Simulation summary

## α-TeO2 (P4_12_12), vanadium dopant on a Te site
DD-RSH-CAM results
minimum V–O interatomic distance in charge state -3: 1.89 angstrom
V off-site displacement, q = -3: 0.08 angstrom